{"compound": "lithium aluminum disulfide", "space_group": "F-43m", "method": "r²SCAN", "density [g/cm³]": 2.08, "energy above competing phases [meV/atom]": 182, "cohesive energy [eV/atom]": 4.06}
{"compound": "Tb2TiN2S2", "space_group": "I4/mmm", "method": "r²SCAN", "remark": "4f moments left out", "net magnetic moment [μB/atom]": 0.00}